Computed values

According to r2SCAN, the lead hafnium titanium oxide Pb₃HfTi₂O₉ in P4mm, No. 99 has a volume of 13.3 Å³/atom.